Sr4Mg4GaSiSn2 (space group Pm) by HSE -> formation energy from the elements -0.50 eV/atom
TiCuGe (space group Pnma) by LDA (remark: doubtful: it includes the strain energy of another functional's geometry) -> formation energy from the elements -0.48 eV/atom
AlW4Se8 (space group F-43m) by r²SCAN -> formation energy from the elements -0.56 eV/atom
TlI3 (space group Pnma) by GGA-PBEsol -> formation energy from the elements -0.55 eV/atom
CaIrIn4 (space group Pmma) by GGA-PBEsol -> formation energy from the elements -0.38 eV/atom
ordered IrI2.5Br0.5 (space group Cm) by r2SCAN+rVV10 -> formation energy from the elements -0.52 eV/atom
Ni5PtCoFe5 (space group Cm) by MACE-MPA-0 (machine-learned potential) -> formation energy from the elements -0.06 eV/atom
CoRu5Mo (space group P3m1) by r²SCAN (remark: doubtful) -> formation energy from the elements 0.10 eV/atom